## monoclinic Au6 Cr1 Pd2(010) surface (C2/m, #12), 7.9 Å film
HSE06 results
remark: not the ground state
magnetic moment: 0.5 μB per atom

## monoclinic Hf2 Te6 Ti1 (C2/m, #12), free-standing 2D crystal, 1 layer
LDA results
remark: doubtful: it includes the strain energy of another functional's geometry
formation energy: -0.7 eV per atom

## orthorhombic O4 Ti1 V1(100) surface (Pmma, #51), 5.7 Å film
PBEsol results
density of states within about 0.2 eV of the Fermi level: 0.188 states/eV per atom
spin polarisation near the Fermi level: 73.02 %

## PuAs (Fm-3m), (110) surface, 12.2 Å film
r2SCAN+SOC results
remark: doubtful: it includes the strain energy of another functional's geometry
surface energy: 1.3 J/m²

## trigonal Ge3 Y2 Zn6 (P31m, #157), neutral Ge monovacancy (VGe), 33-atom cell
r2SCAN results
mean outward shift of the defect site's first shell of neighbours: -0.476 Å
largest shift of a host atom: 2.087 Å

## orthorhombic Ba1 O6 Ru2(100) surface (Pbam, #55), 9.0 Å film
HSE06 results
calculated band gap: 0.0 eV

## orthorhombic Br3 Rb2 Tl1(100) surface (Immm, #71), 9.5 Å film
AM05 results
electron affinity: 1.1 eV

## Lu2Te3 (R-3), Zr substituting for Lu (site 2 of 3), 1 in 12
PBEsol results
remark: doubtful
substitution energy: 1.3 eV

## Ca3SnF2 (Cmcm), Na substituting for Ca (4-fold site), 1 in 12
r2SCAN results
substitution energy: 1.4 eV

## Mn2FePtNi2 (P4mm), (110) surface, 5.8 Å film
PBEsol results
calculated band gap: 0.0 eV

## trigonal Au3 Ga6 Sr2 (P31m, #157), neutral Ga self-interstitial (Ga_i), 33-atom cell
r2SCAN results
largest shift of a host atom: 0.795 Å

## rhombohedral Nb1 O6 Pb2 Zr1 (R3m, #160), In dopant on a Pb site (InPb) (site 1 of 2), 1 in 8
PBEsol results
substitution energy: -0.7 eV

## tetragonal ordered Ta0.8Nb0.2Mo(110) surface (P4/mmm, #123), 9.0 Å film
r2SCAN results
mean distance to the nearest neighbour: 2.726 Å
distance between the film's outermost nuclei: 6.776 Å
shortest distance between two atoms: 2.698 Å

## tetragonal Li1 Na2 S4 Ta1 (P-42m, #111), W dopant on a Ta site (WTa), 1 in 4
AM05 results
substitution energy: 2.6 eV

## monoclinic C3 Ta2 Y2(001) surface (C2/m, #12), 16.3 Å film
r2SCAN+D3(BJ) results
density of states within about 0.2 eV of the Fermi level: 0.433 states/eV per atom

## tetragonal silver aluminum ditelluride (AgAlTe2) (I-42d, #122), Ir dopant on an Ag site (IrAg), 1 in 10
HSE06 results
remark: doubtful: it includes the strain energy of another functional's geometry
substitution energy: 2.3 eV

## monoclinic Cu1 In1 O8 W2 (P2, #3), neutral O monovacancy (VO) (site 2 of 4), 24-atom cell, from the pure elements
r2SCAN results
formation energy: 5.1 eV

## TaTi3C4 (Cmmm), neutral C vacancy (next to 2 Ta and 4 Ti), 32-atom cell, from the pure elements
MACE-MPA-0 (machine-learned potential) results
formation energy: 0.8 eV

## tetragonal Ba1 Bi2 Mg2(101) surface (I4/mmm, #139), 17.6 Å film
HISS results
remark: doubtful: it includes the strain energy of another functional's geometry
surface energy: 0.5 J/m²

## ZnO (I4cm), (110) surface, 13.5 Å film
r2SCAN results
ionization energy: 6.1 eV
observed: ZnO (P63mc): ionisation energy = 7.82 eV (photothreshold)

## orthorhombic C1 V3 (Pmmn, #59), neutral C monovacancy (v_C), 32-atom cell, C-rich
PBEsol results
formation energy: 2.1 eV

## hexagonal Ni3 Ru5(11-20) surface (P-6m2, #187), 5.3 Å film
HSE06 results
density of states within about 0.2 eV of the Fermi level: 0.826 states/eV per atom

## trigonal Ge1 Ni9 Pb2 (P-3m1, #164)
PET-OMat-S (machine-learned potential) results
bulk modulus: 154 GPa

## orthorhombic Al2 Ge1 O5(001) surface (Cmcm, #63), 14.2 Å film
WC results
ionization energy: 8.0 eV

## MnS6F2 (C2/m), sheet, 1 layer
r2SCAN+rVV10 results
remark: not the ground state
largest spin moment on one atom: 4.379 μB

## cubic Al1 Mn1 Nb6 (Pm-3, #200)
r2SCAN+rVV10 results
density of states within about 0.4 eV of the Fermi level: 0.694 states/eV per atom

## Sc3Pd4Ag (R-3m)
r2SCAN+SOC results
density of states within about 0.4 eV of the Fermi level: 0.567 states/eV per atom

## ordered GaSe0.5S0.5, free-standing 2D crystal
GLLB-SC results
remark: doubtful: the result may have an error that comes from the set-up or the analysis
electron effective mass: 0.32 electron masses

## Sn2AsTe (R3m), Al substituting for As, 1 in 7
r2SCAN results
substitution energy: 0.8 eV

## orthorhombic Ge1 V5 (Cmmm, #65)
PBEsol results
bulk modulus: 198 GPa

## orthorhombic ordered Cd0.75Hg0.25Te (Amm2, #38), As dopant on a Te site (AsTe) (next to 4 Cd), 1 in 16
mBEEF results
calculated widest gap near the Fermi level: 0.464 eV
calculated gap between filled and empty levels: 0.000 eV
observed: Cd0.75Hg0.25Te (alloy, F-43m): optical gap = 1.15 eV (film, electrodeposited as x = 0.72, annealed at 300 C with Hg loss, optical absorption)

## Sc4AgCu2Zn (R-3m), Pt substituting for Cu, 1 in 8
r2SCAN results
density of states within about 0.4 eV of the Fermi level: 0.735 states/eV per atom